Relaxed structures from a DFT study of Sn on Al's site at the threading edge (a-type) dislocation in AlN (P63mc)

They can include metastable forms and reference structures, such as a clean host or a free molecule. Learned potentials proposed many of the starting structures, and made any amorphous part.

The defect in the dipole's cell (Al339N340Sn, charge +1), relaxed in r2SCAN:
680
Lattice="26.4386 0 -0.0002 1.6211 26.9622 -0.0001 0 0 9.9566" pbc="T T T"
Al 18.091 19.341 0.001
Al 26.278 19.32 0
N 8.98 9.061 1.819
N 22.188 16.208 1.84
N 20.884 19.069 1.823
N 23.492 19.06 1.828
N 18.919 0.204 1.9
N 22.19 0.177 1.899
N 15.619 0.347 1.9
N 25.487 0.268 1.898
N 2.372 0.426 1.897
N 12.297 0.542 1.9
N 5.698 0.591 1.898
N 8.997 0.651 1.9
N 20.569 2.83 1.893
N 23.809 2.844 1.894
N 0.644 2.943 1.895
N 17.324 2.903 1.895
N 3.96 3.106 1.897
N 14.032 3.062 1.898
N 7.324 3.304 1.9
N 10.679 3.281 1.9
N 19.007 5.52 1.89
N 22.189 5.486 1.889
N 25.381 5.531 1.89
N 15.802 5.634 1.895
N 2.169 5.656 1.895
N 12.527 5.842 1.903
N 5.465 5.872 1.904
N 8.986 6.245 1.929
N 20.658 8.188 1.88
N 23.725 8.189 1.88
N 17.613 8.282 1.881
N 26.778 8.288 1.881
N 3.335 8.479 1.877
N 14.624 8.463 1.878
N 11.75 8.737 1.855
N 6.204 8.766 1.853
N 19.208 10.95 1.873
N 22.191 10.881 1.872
N 25.176 10.948 1.873
N 1.68 11.142 1.875
N 16.269 11.139 1.876
N 4.584 11.389 1.869
N 13.367 11.375 1.87
N 7.483 11.629 1.855
N 10.477 11.621 1.855
N 20.714 13.599 1.863
N 23.666 13.594 1.863
N 17.805 13.812 1.874
N 26.578 13.805 1.873
N 3.049 14.045 1.875
N 14.897 14.043 1.876
N 5.98 14.249 1.869
N 11.972 14.245 1.87
N 8.978 14.317 1.867
N 25.051 16.447 1.869
N 19.328 16.464 1.871
N 1.508 16.706 1.879
N 16.431 16.717 1.88
N 4.458 16.894 1.877
N 13.487 16.898 1.878
N 7.463 16.991 1.875
N 10.487 16.992 1.876
N 18.065 19.372 1.885
N 26.304 19.351 1.882
N 2.84 19.525 1.883
N 15.095 19.544 1.884
N 5.891 19.637 1.882
N 12.054 19.647 1.883
N 8.975 19.679 1.882
N 20.332 21.896 1.87
N 24.009 21.881 1.868
N 17.015 22.094 1.902
N 27.338 22.056 1.901
N 4.16 22.214 1.894
N 13.774 22.249 1.895
N 7.376 22.308 1.891
N 10.573 22.321 1.891
N 22.17 24.462 1.909
N 18.833 24.596 1.905
N 25.509 24.553 1.903
N 2.405 24.723 1.898
N 15.51 24.794 1.9
N 5.709 24.878 1.896
N 12.231 24.931 1.897
N 8.977 24.959 1.896
Sn 22.177 20.754 2.348
Al 18.933 2.019 2.474
Al 22.19 1.99 2.474
Al 25.465 2.071 2.474
Al 2.333 2.222 2.475
Al 15.649 2.156 2.474
Al 5.671 2.397 2.475
Al 12.324 2.353 2.475
Al 8.997 2.47 2.475
Al 20.59 4.632 2.475
Al 23.794 4.644 2.475
Al 0.582 4.738 2.476
Al 17.38 4.704 2.475
Al 3.857 4.896 2.478
Al 14.127 4.859 2.478
Al 7.224 5.101 2.495
Al 10.785 5.075 2.5
Al 19.104 7.317 2.478
Al 22.192 7.281 2.477
Al 25.284 7.327 2.478
Al 1.911 7.448 2.48
Al 16.048 7.429 2.48
Al 4.903 7.638 2.482
Al 13.059 7.614 2.482
Al 7.717 7.943 2.491
Al 10.228 7.919 2.487
Al 20.68 9.975 2.476
Al 23.702 9.976 2.476
Al 17.682 10.075 2.477
Al 26.706 10.08 2.477
Al 3.217 10.275 2.475
Al 14.736 10.263 2.475
Al 6.114 10.539 2.472
Al 11.838 10.517 2.471
Al 8.978 10.761 2.469
Al 19.204 12.728 2.475
Al 22.189 12.652 2.473
Al 25.176 12.725 2.475
Al 1.667 12.935 2.474
Al 16.28 12.934 2.475
Al 4.577 13.175 2.474
Al 13.371 13.165 2.473
Al 7.495 13.379 2.475
Al 10.458 13.373 2.475
Al 23.679 15.347 2.473
Al 20.695 15.352 2.473
Al 17.802 15.599 2.476
Al 26.578 15.588 2.475
Al 3.043 15.835 2.476
Al 14.9 15.836 2.476
Al 5.987 16.022 2.476
Al 11.962 16.02 2.476
Al 8.976 16.086 2.476
Al 22.186 17.918 2.451
Al 19.388 18.238 2.479
Al 24.984 18.217 2.477
Al 1.417 18.495 2.479
Al 16.517 18.509 2.48
Al 4.4 18.677 2.477
Al 13.541 18.683 2.477
Al 7.445 18.771 2.475
Al 10.504 18.773 2.476
Al 18.561 21.111 2.468
Al 25.785 21.084 2.465
Al 2.594 21.296 2.471
Al 15.331 21.319 2.473
Al 5.798 21.418 2.473
Al 12.147 21.431 2.474
Al 8.977 21.464 2.473
Al 20.462 23.702 2.471
Al 23.874 23.683 2.47
Al 27.229 23.844 2.474
Al 17.115 23.889 2.475
Al 4.097 24.001 2.474
Al 13.834 24.042 2.475
Al 7.36 24.098 2.474
Al 10.594 24.113 2.474
Al 22.17 26.302 2.472
Al 18.86 26.415 2.473
Al 25.48 26.366 2.473
Al 2.367 26.518 2.474
Al 15.539 26.6 2.474
Al 5.687 26.675 2.473
Al 12.245 26.736 2.474
Al 8.978 26.761 2.473
N 7.687 7.847 4.341
N 10.261 7.831 4.341
N 8.977 10.731 4.327
N 20.688 15.341 4.347
N 23.684 15.335 4.346
N 22.184 17.913 4.31
N 18.933 2.033 4.385
N 22.19 2.005 4.384
N 25.464 2.091 4.384
N 2.333 2.249 4.385
N 15.648 2.175 4.387
N 5.674 2.423 4.39
N 12.32 2.377 4.391
N 8.997 2.492 4.391
N 20.591 4.642 4.378
N 17.384 4.715 4.381
N 23.793 4.657 4.378
N 0.577 4.754 4.38
N 3.851 4.917 4.385
N 14.132 4.875 4.385
N 7.236 5.13 4.393
N 10.767 5.108 4.392
N 19.109 7.314 4.37
N 22.192 7.283 4.37
N 25.279 7.327 4.369
N 1.895 7.44 4.367
N 16.063 7.419 4.368
N 4.87 7.612 4.361
N 13.091 7.587 4.362
N 20.678 9.969 4.364
N 23.704 9.971 4.364
N 17.677 10.062 4.365
N 26.71 10.068 4.364
N 14.732 10.242 4.365
N 3.221 10.256 4.364
N 6.117 10.51 4.352
N 11.834 10.489 4.354
N 22.188 12.645 4.357
N 19.193 12.715 4.36
N 25.186 12.713 4.359
N 1.68 12.917 4.364
N 16.267 12.915 4.365
N 13.359 13.144 4.362
N 4.59 13.155 4.361
N 7.502 13.359 4.351
N 10.45 13.354 4.351
N 17.795 15.583 4.363
N 26.586 15.572 4.361
N 3.049 15.819 4.366
N 14.894 15.819 4.367
N 5.992 16.01 4.363
N 11.956 16.007 4.363
N 8.975 16.076 4.361
N 19.411 18.225 4.357
N 24.967 18.198 4.353
N 1.398 18.484 4.371
N 16.536 18.497 4.373
N 4.392 18.672 4.373
N 13.55 18.676 4.373
N 7.443 18.77 4.371
N 10.507 18.771 4.371
N 18.628 21.123 4.404
N 25.714 21.095 4.403
N 2.568 21.307 4.389
N 15.356 21.326 4.39
N 5.789 21.43 4.382
N 12.157 21.439 4.382
N 8.977 21.474 4.38
N 20.477 23.679 4.395
N 23.853 23.657 4.394
N 17.124 23.904 4.391
N 27.217 23.862 4.39
N 4.092 24.023 4.387
N 7.36 24.118 4.384
N 10.596 24.13 4.384
N 13.839 24.059 4.387
N 22.169 26.308 4.39
N 18.863 26.427 4.39
N 25.475 26.379 4.388
N 2.365 26.544 4.387
N 15.539 26.621 4.389
N 5.689 26.701 4.387
N 8.979 26.784 4.387
N 12.245 26.757 4.388
N 22.174 20.741 4.527
Al 5.451 5.882 4.937
Al 12.537 5.85 4.938
Al 8.979 6.303 4.86
Al 8.979 9.002 4.939
Al 18.915 0.235 4.964
Al 22.192 0.209 4.964
Al 25.493 0.301 4.963
Al 15.611 0.378 4.963
Al 2.377 0.459 4.963
Al 5.7 0.618 4.961
Al 12.29 0.569 4.961
Al 8.995 0.674 4.96
Al 17.322 2.927 4.961
Al 20.57 2.854 4.962
Al 23.812 2.87 4.961
Al 0.646 2.971 4.96
Al 3.961 3.134 4.958
Al 14.029 3.088 4.958
Al 7.324 3.331 4.952
Al 10.676 3.31 4.952
Al 19.01 5.532 4.959
Al 22.19 5.499 4.96
Al 25.378 5.545 4.959
Al 15.811 5.644 4.955
Al 2.159 5.669 4.954
Al 20.659 8.186 4.963
Al 23.725 8.188 4.963
Al 17.615 8.274 4.963
Al 26.776 8.282 4.963
Al 14.63 8.446 4.963
Al 3.329 8.463 4.963
Al 6.209 8.728 4.954
Al 11.746 8.701 4.954
Al 19.2 10.935 4.965
Al 22.19 10.87 4.965
Al 25.183 10.935 4.965
Al 1.692 11.121 4.963
Al 16.257 11.117 4.964
Al 13.353 11.349 4.961
Al 4.597 11.364 4.961
Al 7.494 11.598 4.959
Al 10.464 11.591 4.959
Al 20.706 13.581 4.966
Al 23.672 13.576 4.966
Al 17.788 13.787 4.965
Al 26.594 13.78 4.964
Al 3.067 14.02 4.964
Al 14.879 14.017 4.964
Al 5.995 14.227 4.963
Al 11.956 14.223 4.964
Al 8.977 14.299 4.962
Al 22.188 16.194 4.958
Al 19.32 16.431 4.967
Al 25.06 16.412 4.967
Al 1.519 16.681 4.969
Al 16.421 16.691 4.969
Al 4.467 16.876 4.968
Al 13.478 16.879 4.969
Al 7.466 16.98 4.966
Al 10.484 16.98 4.966
Al 20.925 19.019 5.016
Al 23.462 18.992 5.016
Al 18.091 19.344 4.981
Al 26.279 19.322 4.981
Al 2.829 19.514 4.975
Al 15.107 19.53 4.975
Al 5.888 19.634 4.97
Al 12.057 19.643 4.97
Al 8.975 19.679 4.968
Al 20.326 21.913 5.045
Al 24.001 21.888 5.038
Al 17.013 22.114 4.978
Al 27.338 22.078 4.977
Al 4.16 22.231 4.969
Al 7.377 22.322 4.967
Al 10.574 22.333 4.967
Al 13.775 22.262 4.969
Al 22.168 24.498 4.969
Al 18.821 24.627 4.97
Al 25.518 24.583 4.969
Al 2.412 24.754 4.968
Al 15.501 24.821 4.967
Al 5.713 24.904 4.965
Al 8.978 24.98 4.964
Al 12.227 24.952 4.965
N 11.751 8.737 6.833
N 6.204 8.765 6.832
N 8.98 9.061 6.797
N 22.191 10.883 6.85
N 4.584 11.389 6.848
N 13.367 11.375 6.849
N 7.482 11.629 6.833
N 10.477 11.621 6.834
N 20.715 13.604 6.842
N 23.665 13.599 6.841
N 5.98 14.249 6.848
N 11.972 14.245 6.848
N 8.978 14.317 6.845
N 22.189 16.224 6.815
N 19.33 16.47 6.847
N 25.049 16.451 6.845
N 18.919 0.206 6.878
N 22.189 0.178 6.877
N 15.62 0.346 6.878
N 25.485 0.266 6.876
N 2.371 0.425 6.875
N 12.297 0.541 6.878
N 5.698 0.59 6.877
N 8.997 0.651 6.878
N 20.569 2.831 6.872
N 23.809 2.845 6.872
N 0.643 2.942 6.873
N 17.324 2.903 6.874
N 3.96 3.106 6.875
N 14.033 3.061 6.876
N 7.324 3.304 6.878
N 10.679 3.281 6.878
N 19.007 5.521 6.869
N 22.189 5.486 6.867
N 25.381 5.532 6.869
N 15.802 5.634 6.874
N 2.169 5.656 6.873
N 12.527 5.842 6.881
N 5.465 5.872 6.882
N 8.986 6.245 6.908
N 20.658 8.188 6.859
N 23.725 8.19 6.858
N 17.613 8.283 6.859
N 26.778 8.289 6.859
N 3.334 8.479 6.856
N 14.624 8.463 6.857
N 19.208 10.952 6.852
N 25.175 10.95 6.851
N 1.68 11.143 6.854
N 16.269 11.14 6.855
N 17.806 13.815 6.853
N 26.577 13.807 6.852
N 3.049 14.045 6.853
N 14.897 14.044 6.854
N 1.508 16.706 6.857
N 16.432 16.717 6.858
N 4.458 16.894 6.855
N 13.488 16.898 6.856
N 7.463 16.991 6.854
N 10.488 16.992 6.854
N 20.905 19.127 6.859
N 23.479 19.11 6.854
N 18.069 19.373 6.859
N 26.302 19.351 6.857
N 2.838 19.524 6.861
N 15.098 19.542 6.862
N 5.89 19.636 6.861
N 12.055 19.647 6.861
N 8.975 19.679 6.861
N 23.95 21.837 6.919
N 20.379 21.86 6.921
N 17.021 22.091 6.882
N 27.33 22.052 6.88
N 4.158 22.213 6.873
N 13.776 22.248 6.873
N 7.376 22.307 6.87
N 10.574 22.321 6.87
N 22.169 24.47 6.883
N 25.501 24.545 6.882
N 18.838 24.592 6.883
N 2.403 24.721 6.877
N 15.512 24.793 6.879
N 5.708 24.877 6.874
N 12.231 24.931 6.876
N 8.977 24.959 6.874
Al 6.114 10.539 7.45
Al 11.838 10.517 7.449
Al 8.978 10.761 7.448
Al 20.699 15.36 7.449
Al 23.675 15.354 7.45
Al 22.186 17.941 7.436
Al 19.404 18.25 7.449
Al 22.199 20.651 7.36
Al 18.595 21.112 7.438
Al 25.753 21.083 7.437
Al 2.588 21.296 7.449
Al 15.338 21.318 7.45
Al 20.478 23.676 7.447
Al 23.853 23.656 7.447
Al 18.933 2.019 7.452
Al 22.19 1.99 7.452
Al 25.464 2.07 7.453
Al 2.333 2.221 7.453
Al 15.649 2.155 7.453
Al 5.67 2.397 7.453
Al 12.324 2.353 7.453
Al 8.998 2.47 7.453
Al 20.59 4.632 7.453
Al 23.794 4.644 7.453
Al 0.582 4.738 7.454
Al 17.38 4.705 7.454
Al 3.857 4.896 7.456
Al 14.127 4.859 7.456
Al 7.224 5.101 7.473
Al 10.785 5.075 7.478
Al 19.104 7.317 7.456
Al 22.192 7.282 7.455
Al 25.284 7.327 7.456
Al 1.911 7.448 7.458
Al 16.048 7.43 7.458
Al 4.903 7.638 7.46
Al 13.06 7.614 7.46
Al 7.717 7.943 7.469
Al 10.228 7.919 7.465
Al 20.68 9.976 7.454
Al 23.702 9.978 7.454
Al 17.682 10.076 7.455
Al 26.705 10.081 7.455
Al 3.216 10.276 7.454
Al 14.737 10.263 7.454
Al 19.206 12.731 7.453
Al 22.189 12.655 7.451
Al 25.175 12.728 7.453
Al 1.666 12.936 7.453
Al 16.281 12.936 7.453
Al 4.577 13.175 7.452
Al 13.372 13.165 7.452
Al 7.495 13.379 7.453
Al 10.458 13.373 7.453
Al 17.805 15.603 7.454
Al 26.575 15.592 7.454
Al 3.042 15.835 7.454
Al 14.902 15.837 7.455
Al 5.986 16.022 7.455
Al 11.962 16.02 7.455
Al 8.976 16.086 7.454
Al 24.972 18.226 7.45
Al 1.412 18.496 7.458
Al 16.524 18.51 7.458
Al 4.399 18.677 7.455
Al 13.543 18.683 7.455
Al 7.444 18.771 7.453
Al 10.505 18.773 7.454
Al 5.797 21.418 7.451
Al 12.148 21.431 7.452
Al 8.977 21.464 7.452
Al 27.223 23.84 7.452
Al 17.121 23.886 7.452
Al 4.095 24.001 7.452
Al 13.835 24.041 7.453
Al 7.36 24.098 7.452
Al 10.595 24.113 7.452
Al 22.17 26.3 7.45
Al 18.864 26.41 7.45
Al 25.476 26.36 7.451
Al 2.365 26.517 7.452
Al 15.541 26.599 7.452
Al 5.687 26.674 7.452
Al 12.246 26.735 7.452
Al 8.978 26.761 7.452
N 19.109 7.314 9.348
N 22.192 7.283 9.348
N 25.279 7.327 9.347
N 1.895 7.44 9.345
N 16.063 7.419 9.346
N 4.87 7.612 9.339
N 13.091 7.587 9.34
N 7.687 7.847 9.32
N 10.261 7.831 9.32
N 20.678 9.968 9.342
N 23.704 9.97 9.342
N 17.676 10.061 9.343
N 26.71 10.068 9.342
N 14.732 10.242 9.343
N 3.221 10.256 9.342
N 6.117 10.509 9.33
N 11.834 10.489 9.332
N 8.977 10.731 9.305
N 22.188 12.643 9.335
N 19.192 12.712 9.337
N 25.188 12.711 9.337
N 1.68 12.916 9.342
N 16.267 12.915 9.343
N 13.359 13.144 9.34
N 4.59 13.155 9.339
N 7.502 13.359 9.329
N 10.45 13.354 9.329
N 20.686 15.334 9.325
N 23.687 15.329 9.325
N 17.794 15.582 9.341
N 26.586 15.572 9.34
N 3.05 15.819 9.345
N 14.894 15.819 9.346
N 5.992 16.01 9.341
N 11.956 16.006 9.341
N 8.975 16.076 9.339
N 22.186 17.881 9.286
N 19.399 18.216 9.325
N 24.974 18.193 9.324
N 7.443 18.77 9.349
N 10.506 18.771 9.349
N 18.933 2.034 9.364
N 22.191 2.006 9.363
N 25.464 2.092 9.362
N 2.333 2.249 9.363
N 15.648 2.176 9.365
N 5.674 2.424 9.368
N 12.32 2.377 9.369
N 8.997 2.492 9.369
N 20.591 4.642 9.357
N 17.384 4.716 9.359
N 23.793 4.657 9.356
N 0.578 4.754 9.358
N 3.851 4.917 9.363
N 14.132 4.875 9.363
N 7.236 5.13 9.371
N 10.767 5.108 9.37
N 1.4 18.485 9.351
N 16.534 18.497 9.353
N 4.393 18.672 9.351
N 13.549 18.676 9.351
N 22.203 20.703 9.42
N 18.616 21.118 9.377
N 25.726 21.091 9.376
N 2.57 21.307 9.368
N 15.354 21.326 9.368
N 5.79 21.43 9.36
N 12.156 21.439 9.36
N 8.977 21.474 9.358
N 20.477 23.698 9.37
N 23.853 23.675 9.369
N 17.125 23.904 9.37
N 27.216 23.862 9.369
N 4.092 24.023 9.365
N 7.36 24.118 9.362
N 10.596 24.13 9.362
N 13.838 24.059 9.365
N 22.17 26.312 9.371
N 18.862 26.43 9.368
N 25.476 26.381 9.366
N 2.365 26.545 9.365
N 15.539 26.622 9.367
N 5.689 26.701 9.365
N 8.979 26.784 9.365
N 12.245 26.757 9.366
Al 8.979 6.303 9.838
Al 18.914 0.236 9.941
Al 22.193 0.21 9.94
Al 25.493 0.302 9.94
Al 15.61 0.379 9.94
Al 2.377 0.459 9.941
Al 5.701 0.618 9.939
Al 12.29 0.569 9.939
Al 8.995 0.674 9.938
Al 17.321 2.928 9.939
Al 20.57 2.854 9.94
Al 23.812 2.87 9.939
Al 0.646 2.971 9.938
Al 3.961 3.134 9.936
Al 14.029 3.088 9.936
Al 7.324 3.331 9.93
Al 10.676 3.31 9.93
Al 19.01 5.532 9.938
Al 22.19 5.499 9.938
Al 25.379 5.545 9.937
Al 15.811 5.644 9.933
Al 2.159 5.669 9.933
Al 5.451 5.882 9.915
Al 12.537 5.85 9.916
Al 20.658 8.185 9.941
Al 23.725 8.187 9.941
Al 17.614 8.274 9.941
Al 26.776 8.282 9.941
Al 14.629 8.446 9.941
Al 3.329 8.463 9.941
Al 6.209 8.728 9.932
Al 11.746 8.701 9.932
Al 8.979 9.002 9.918
Al 19.199 10.934 9.943
Al 22.19 10.868 9.943
Al 25.184 10.933 9.943
Al 1.692 11.121 9.941
Al 16.257 11.117 9.942
Al 13.353 11.349 9.94
Al 4.597 11.364 9.939
Al 7.494 11.598 9.937
Al 10.464 11.591 9.937
Al 20.705 13.576 9.943
Al 23.674 13.572 9.943
Al 17.788 13.786 9.942
Al 26.594 13.779 9.942
Al 3.067 14.02 9.942
Al 14.879 14.017 9.942
Al 5.995 14.227 9.942
Al 11.956 14.223 9.942
Al 8.977 14.299 9.94
Al 22.188 16.179 9.939
Al 19.32 16.429 9.943
Al 25.058 16.413 9.943
Al 1.519 16.681 9.946
Al 16.421 16.69 9.946
Al 4.467 16.876 9.946
Al 13.478 16.879 9.946
Al 7.466 16.98 9.944
Al 10.484 16.98 9.944
Al 20.928 19.015 9.923
Al 23.454 19.001 9.929
Al 5.889 19.634 9.948
Al 12.056 19.643 9.948
Al 8.975 19.679 9.946
Al 20.316 21.912 9.917
Al 23.999 21.879 9.907
Al 17.01 22.112 9.949
Al 27.338 22.076 9.949
Al 4.16 22.231 9.947
Al 7.377 22.322 9.945
Al 10.573 22.333 9.945
Al 13.774 22.262 9.947
Al 22.169 24.502 9.944
Al 18.821 24.631 9.944
Al 25.516 24.585 9.943
Al 2.412 24.755 9.945
Al 15.501 24.821 9.944
Al 5.713 24.904 9.943
Al 8.978 24.98 9.942
Al 12.227 24.952 9.943
Al 2.83 19.514 9.952
Al 15.105 19.53 9.952
